| Crystal | Case | Theory | Remark | Result |
|---|---|---|---|---|
| gas-phase reaction HfCpCl3 + HOSiH2OSiH2OH → Hf(OSiH2OSiH2OH)CpCl2 + HCl | second reactant: a molecular model of a pair of neighbouring silanols; surface modeled: silica | transition-state theory with Eckart tunneling on PW6B95-D3(BJ)//ωB97X-D3(BJ) | not checked against measurements; a proton relay through the neighboring OH wasn't searched, and can be far lower; another of the model's groups binds in the highest saddle, which may lie too low; overstated, as the saddle lies below the reactants | log10 of the rate constant in cm³ molecule⁻¹ s⁻¹ (100 °C, high-pressure limit) -12.8; log10 of the rate constant in cm³ molecule⁻¹ s⁻¹ (200 °C, high-pressure limit) -13.9; log10 of the rate constant in cm³ molecule⁻¹ s⁻¹ (300 °C, high-pressure limit) -14.5; log10 of the rate constant in cm³ molecule⁻¹ s⁻¹ (400 °C, high-pressure limit) -15.0 |
| gas-phase oxidative addition of H$_2$O to CuCl to form CuH(OH)Cl | - | transition-state theory with Eckart tunneling on PBE0-D3(BJ)//ωB97X-D3(BJ) | the same calculation in ωB97M-V missed its lab check on rates; needs a change of spin, so may be far slower; may be far slower at low pressure; a path in another spin may be far faster | log10 of the rate constant in cm³ molecule⁻¹ s⁻¹ (100 °C, triplet path, high-pressure limit) -48.3; log10 of the rate constant in cm³ molecule⁻¹ s⁻¹ (200 °C, triplet path, high-pressure limit) -40.6; log10 of the rate constant in cm³ molecule⁻¹ s⁻¹ (300 °C, triplet path, high-pressure limit) -35.4; log10 of the rate constant in cm³ molecule⁻¹ s⁻¹ (400 °C, triplet path, high-pressure limit) -31.8 |
| gas-phase silylation reaction TiBr$_4$ + SiHCl$_3$ → Ti(SiCl$_3$)Br$_3$ + HBr | - | transition-state theory with Eckart tunneling on PW6B95-D3(BJ)//ωB97X-D3(BJ) | not checked against measurements | log10 of the rate constant in cm³ molecule⁻¹ s⁻¹ (100 °C, high-pressure limit) -40.6; log10 of the rate constant in cm³ molecule⁻¹ s⁻¹ (200 °C, high-pressure limit) -35.0; log10 of the rate constant in cm³ molecule⁻¹ s⁻¹ (300 °C, high-pressure limit) -31.2; log10 of the rate constant in cm³ molecule⁻¹ s⁻¹ (400 °C, high-pressure limit) -28.6 |
| gas-phase oxidative addition Ir(C2H4)Cp + H2O → IrH(C2H4)Cp(OH) | - | transition-state theory with Eckart tunneling on ωB97M-V//ωB97X-D3(BJ) | this method missed its lab check on rates; may be far slower at low pressure | log10 of the rate constant in cm³ molecule⁻¹ s⁻¹ (100 °C, high-pressure limit) -15.1; log10 of the rate constant in cm³ molecule⁻¹ s⁻¹ (200 °C, high-pressure limit) -14.8; log10 of the rate constant in cm³ molecule⁻¹ s⁻¹ (300 °C, high-pressure limit) -14.6; log10 of the rate constant in cm³ molecule⁻¹ s⁻¹ (400 °C, high-pressure limit) -14.4 |
| vapor-phase SiH$_2$ insertion into a bond of Ti(CH$_3$)Cl$_3$ producing Ti(SiH$_2$Cl)(CH$_3$)Cl$_2$ | - | transition-state theory with Eckart tunneling on ωB97M-V//ωB97X-D3(BJ) | this method missed its lab check on rates; in ωB97M-V at 300 °C it's limited by collisions, so only an upper bound; overstated, as the saddle lies below the reactants; may be far slower at low pressure | log10 of the rate constant in cm³ molecule⁻¹ s⁻¹ (100 °C, high-pressure limit) -9.4; log10 of the rate constant in cm³ molecule⁻¹ s⁻¹ (200 °C, high-pressure limit) -9.3; log10 of the rate constant in cm³ molecule⁻¹ s⁻¹ (300 °C, high-pressure limit) -9.3; log10 of the rate constant in cm³ molecule⁻¹ s⁻¹ (400 °C, high-pressure limit) -9.2 |
| gas-phase formation of SiHCl(CH3)2 and Al(CH3)Cl2 from SiH(CH3)3 and AlCl3 via ligand exchange | - | transition-state theory with Eckart tunneling on CCSD(T)//ωB97X-D3(BJ) | not checked against measurements | log10 of the rate constant in cm³ molecule⁻¹ s⁻¹ (100 °C, high-pressure limit) -31.8; log10 of the rate constant in cm³ molecule⁻¹ s⁻¹ (200 °C, high-pressure limit) -28.2; log10 of the rate constant in cm³ molecule⁻¹ s⁻¹ (300 °C, high-pressure limit) -25.8; log10 of the rate constant in cm³ molecule⁻¹ s⁻¹ (400 °C, high-pressure limit) -24.1 |
| the gas-phase reaction Zr(N(CH3)2)4 + cyclo[OSiH2OSiH2] → Zr(OSiH2OSiH2N(CH3)2)(N(CH3)2)3 | second reactant: a molecular model of a siloxane ring of two Si; surface modeled: silica | transition-state theory with Eckart tunneling on ωB97M-V//ωB97X-D3(BJ) | not checked against measurements; in ωB97M-V at 300 °C it's limited by collisions, so only an upper bound; overstated, as the saddle lies below the reactants | log10 of the rate constant in cm³ molecule⁻¹ s⁻¹ (100 °C, high-pressure limit) -9.6; log10 of the rate constant in cm³ molecule⁻¹ s⁻¹ (200 °C, high-pressure limit) -9.5; log10 of the rate constant in cm³ molecule⁻¹ s⁻¹ (300 °C, high-pressure limit) -9.5; log10 of the rate constant in cm³ molecule⁻¹ s⁻¹ (400 °C, high-pressure limit) -9.4 |
| gas-phase reaction Hf(CH3O)3Cp + C6H5OH → Hf(OC6H5)(CH3O)3 + CpH | second reactant: a molecular model of a phenolic hydroxyl; surface modeled: an oxidised carbon mask, or a resist | transition-state theory with Eckart tunneling on PBE0-D3(BJ)//ωB97X-D3(BJ) | not checked against measurements; part of the path wasn't followed, so the barrier may be higher | log10 of the rate constant in cm³ molecule⁻¹ s⁻¹ (100 °C, high-pressure limit) -22.6; log10 of the rate constant in cm³ molecule⁻¹ s⁻¹ (200 °C, high-pressure limit) -21.3; log10 of the rate constant in cm³ molecule⁻¹ s⁻¹ (300 °C, high-pressure limit) -20.5; log10 of the rate constant in cm³ molecule⁻¹ s⁻¹ (400 °C, high-pressure limit) -19.8 |